When an interstitial chlorine atom in cubic Sc2O3 in #206 is calculated with r2SCAN meta-GGA, the r_min(Cl–O), charge state q = +3 is 1.74 Å and the r_min(Cl–O), charge state q = +1 is 1.70 Å.

We ran HSE06 hybrid DFT on an interstitial chlorine atom in rutile SnO2 in #136 and found that its r_min(Cl–O), charge state q = +3 is 1.61 Å, its r_min(Cl–O), charge state q = +1 is 1.84 Å and its r_min(Cl–O), charge state q = -1 is 2.45 Å.

We ran r2SCAN meta-GGA on interstitial Cl in alpha-Al2O3 in R-3c (remark: this charge state isn't settled) and found that its r_min(Cl–O), charge state q = +5 is 1.51 Å.

When an interstitial chlorine atom in ferroelectric LiTaO3 in #161 is calculated with HSE06 hybrid DFT (remark: the guest may have taken a host atom's site), the r_min(Cl–O), charge state q = +3 is 1.59 Å and the r_min(Cl–O), charge state q = +1 is 1.67 Å.

When an interstitial chlorine atom in corundum-type Ga2O3 is calculated with DD-RSH-CAM, the r_min(Cl–O), charge state q = +5 is 1.48 Å and the r_min(Cl–Ga), charge state q = +1 is 2.21 Å.

We ran HSE06 hybrid DFT on an interstitial chlorine atom in rhombohedral BaTiO3 (remark: this charge state isn't settled) and found that its r_min(Cl–O), charge state q = +5 is 1.64 Å.

When an interstitial chlorine atom in monoclinic ZrO2 is calculated with r2SCAN meta-GGA, the r_min(Cl–O), charge state q = 0 is 2.18 Å.

We ran r2SCAN meta-GGA on an interstitial chlorine atom in alpha-TeO2 and found that its r_min(Cl–O), charge state q = +1 is 1.73 Å and its r_min(Cl–O), charge state q = -1 is 2.54 Å.